Simulation summary

[ωB97X-D3(BJ)] the gas-phase abstraction Nb((CH3)3CN)(N(CH3)2)3 + H → Nb((CH3)3CN)(CH3NCH2)(N(CH3)2)2 + H2: q_Nb (Hirshfeld, product 1) = 0.78 e, d(H–H) of the new bond in the second product = 0.76 Å, MBO(H–H) for the new bond in product 2 = 1.00